Crystal	Case	Theory	Remark	Shortest I–Ir bond length to the surface [Å]	Maximum I–Ir bond distance to the substrate [Å]	Height above the topmost non-hydrogen atom of the adsorbate-free surface [Å]
0.25 ML O(fcc)/Ir(111)-(2×2)	I atom (bonded to 3 Ir of the surface) of reacted HfI4 (split into HfI3 (on Ir and O) and I (on Ir)), adsorbate coverage of 0.98 per nm²	r²SCAN+rVV10	other products may be lower	2.70	2.73	1.0